r2SCAN+rVV10 run on Hf(NMe2)4 adsorbed on Ge(111), with one Cl on each top Ge atom, molecular adsorption, coverage 0.80 nm⁻² (remark: the gap nearly closes, so it's sensitive to the cell and method) finished: shortest nonbonded distance from adsorbate N to surface Cl = 3.17 Å, largest change in Hf-N bond length on adsorption = 0.011 Å